Computed values

Crystal & Space group & Functional & Remark & Energy of mixing from Zr4SiC2 and Hf4SiC2 in the Cmcm structure [meV/atom] \\
\hline
Hf$_2$Zr$_2$SiC$_2$ & Cmcm, No. 63 & r2SCAN+SOC & doubtful: it includes the strain energy of another functional's geometry & 23.82 \\